First-principles data

FeMn2V3 (space group P-3m1, #164) (temperature: 300, mass of: V, mass: 100.0) was studied in Boltzmann equation in r²SCAN, with V's mass set to 100 (remark: without scattering by electrons or spins; metallic, and in good metals electrons carry most of the heat; the lattice part leaves out scattering by electrons, so may be too high), where its b-direction κ_ph at 300 K from the Peierls–Boltzmann equation at the r²SCAN level, with one element assigned a different atomic mass equals 57.01 W/m·K and its phonon thermal conductivity in the c direction at 300 K from the BTE with r2SCAN force constants and one element assigned a different mass equals 57.82 W/m·K.